Computed values

| Formula | Space group | System | Method | Remark | Result |
|---|---|---|---|---|---|
| 180° domain wall on the (100) plane in tetragonal PbTi₀.₆₆₇Zr₀.₃₃₃O₃ | - | single random configuration of 180 sites | LDA on r²SCAN+rVV10 geometries | not checked against measurements; the walls aren't all flat | domain wall formation energy (DWE) 142 mJ/m² |
| trifluoroacetylacetone (enol) adsorbed on bare anatase TiO2(101) | - | non-dissociative adsorption, θ = 0.86 nm⁻² | r²SCAN+rVV10 | not checked against measurements | E_ads (negative for stable adsorption) -1.26 eV |
| OH on S's site in free-standing monolayer 2H-MoS2 | - | - | rev-vdW-DF2 | not checked against measurements | formation energy when neutral (from O2 gas, H2 gas and α-S) -0.32 eV |
| initially bare α-quartz SiO2(0001), closed by siloxane bridges, after adsorbing 4.9 HF per nm² | - | 1.44 nm² cell | r²SCAN+rVV10 | a rebuilt layer, which a real surface needn't reach | number of back bonds broken in the simulation cell 22 |
| gas-phase protolysis Ni(CH2CHCH2)Cp + HI → Ni(CH2CHCH2)I + CpH | - | - | r²SCAN-D4//ωB97X-D3(BJ) | the same calculation in ωB97M-V missed its lab check on transition metals' reaction enthalpies | enthalpy change from reactants to products at 298 K 38.5 kJ mol⁻¹ |
| w-CoO(0001) with a bridging OH density of 5.7 × 10¹⁴ cm⁻² (Co native oxide model) | - | reaction [C4H9S]* + Ru(EtCp)2 → EtCp* + [C4H9S]Ru(EtCp) (Ru(EtCp)2 = bis(ethylcyclopentadienyl)ruthenium) at a full inhibitor layer of butanethiol (bound by BuSH + OH* → C4H9S* + H2O; 5.7 per nm²), surface cell area 1.40 nm², p = 10 Pa | transition-state theory on HSE06-D3(BJ)//r²SCAN+rVV10 | not checked against measurements; a structure isn't fully relaxed; from a constrained structure, not a true saddle; the final products' energy is unknown; with estimated vibrations | log₁₀ of the net reaction rate per surface site (s⁻¹) at 150 °C, side reactions ignored -115.2; log₁₀ of the net reaction rate per surface site (s⁻¹) at 250 °C, side reactions ignored -93.5; log₁₀ of the net reaction rate per surface site (s⁻¹) at 350 °C, side reactions ignored -78.6 |
| gas-phase dissociation SiH3(StBu)⁺ → SiH2(StBu)⁺ + H | - | - | ωB97M-V//ωB97X-D3(BJ) | not checked against measurements | 0 K dissociation energy 1.76 eV |
| reaction cyclo[C(CH2CH3)CH2CH2CHCH]* → EtCpH* + H* on Ru/Si-terminated CsCl-type RuSi(110) | - | EtCpH: 1-ethylcyclopentadiene | RPBE//rev-vdW-DF2 | not checked against measurements | ΔE of reaction with adsorbates at infinite separation 0.10 eV |
| InGaZnO₄ (amorphous, low density, 5.53 g/cm³) | - | H atom (of a hydroxyl; nearest O at 0.974 and 1.94 Å; its O has In at 2.10 Å (which has 6 O), In at 2.23 Å (4 O)) at interstitial H (charge -1; as a hydroxyl; nearest metals In at 2.6 Å, In at 2.7 Å, In at 2.9 Å, Ga at 3.1 Å and In at 3.3 Å) | r²SCAN | such values missed their lab check, which had only other elements; a learned potential made the glass; metals trap two of the electrons, and in HSE06 such forms are almost never as stable as charge +1 | C_Q (e²qQ/h) of ²H 0.268 MHz; asymmetry parameter of the nuclear quadrupole interaction 0.04 |
| SnS₂-on-GaS bilayer (parallel, AbbA BcA → AbbA CaB sliding) | - | stacking sequence read from the bottom up, capital letters denote anions, lattice-matched by strain | LDA | not checked against measurements; the LDA lacks long-range dispersion | interlayer binding energy (in AbbA BcA stacking) 9.40 meV/Å² |
| ferroelectric orthorhombic hafnium(IV) oxide | - | K at an interstitial site, using elemental reference phases for the atomic chemical potentials | r²SCAN with HSE06 band edges | a lower state may be missing; not checked against measurements | midgap formation energy 6.05 eV; equilibrium charge state for a mid-gap Fermi level 1 e |
| clean Ge(111)-2×2 with adatoms | - | reaction Ge2H6(g) → GeH3* + GeH3* (dissociative adsorption; GeH3 goes to the Ge adatom and GeH3 to the Ge rest atom) at an adatom and the nearest rest atom (bare Ge and bare Ge), 1.66 nm² cell | transition-state theory on HSE06-D3(BJ)//r²SCAN+rVV10 | r2SCAN+rVV10 missed its lab check on barriers | common logarithm of the barrier-crossing frequency per free site, in s⁻¹, from the gas at 1 Torr and 300 °C -1.0; common logarithm of the barrier-crossing frequency per free site, in s⁻¹, from the gas at 1 Torr and 400 °C -0.5; common logarithm of the barrier-crossing frequency per free site, in s⁻¹, from the gas at 1 Torr and 500 °C -0.1; log k (base 10, s⁻¹) referenced to the adsorbed state, T = 300 °C 4.6; log k (base 10, s⁻¹) referenced to the adsorbed state, T = 400 °C 5.7; log k (base 10, s⁻¹) referenced to the adsorbed state, T = 500 °C 6.5 |
| hydroxylated m-ZrO₂(1̄11) surface (4.5 bridging OH/nm²) | - | reaction O-H* + Si(nPr)(OMe)3 → O-Si(nPr)(OMe)2* + MeOH (Si(nPr)(OMe)3 = trimethoxy(propyl)silane), surface cell area 1.33 nm², p = 10 Pa | transition-state theory on rev-vdW-DF2//r²SCAN+rVV10 | this method missed its lab check on sticking probabilities; includes a rearrangement of the surface | E_a(from adsorbed state, 250 °C) in the Arrhenius rate law 0.44 eV; log10 of the rate constant from the adsorbed state in s⁻¹ at 250 °C 9.0 |
| HfZrO4 | Pc | Al on Hf's site, polar orthorhombic phase, Hf and Zr in alternate (001) planes, charge 0, spin 1/2, about C1 symmetry, nucleus: Al with 6 O at 1.90 to 2.00 Å, part of the defect, 1.97 Å from the atom with the most spin | PBEsol on HSE06 geometries | a lower, rearranged state exists; the isotropic part lacks core polarization | isotropic component of the aluminum-27 hyperfine interaction -22.2 MHz; b(²⁷Al) = (A_∥ − A_iso)/2 0.68 MHz |
| the reaction N2H4* + Br* → NH2NH* + HBr* on Mo(111) | - | - | r²SCAN+rVV10//rev-vdW-DF2 | the same calculation in rev-vdW-DF2 missed its lab check | activation energy relative to the separately adsorbed reactants 1.71 eV |
| CN-covered Si-terminated Mo₅Si₃(110) | - | slab cell with a surface area of 1.01 nm² | RPBE//rev-vdW-DF2 | not checked against measurements | ΔE_f per adsorbate at θ = 1.0 nm⁻² (ref. CH₄(g), NH₃(g), H₂(g)) 2.40 eV; ΔE_f per adsorbate at θ = 3.0 nm⁻² (ref. CH₄(g), NH₃(g), H₂(g)) 2.49 eV; ΔE_f per adsorbate at θ = 5.0 nm⁻² (ref. CH₄(g), NH₃(g), H₂(g)) 2.76 eV; ΔE_f per adsorbate at θ = 6.0 nm⁻² (ref. CH₄(g), NH₃(g), H₂(g)) 2.87 eV; ΔE_f per adsorbate at θ = 7.0 nm⁻² (ref. CH₄(g), NH₃(g), H₂(g)) 2.96 eV |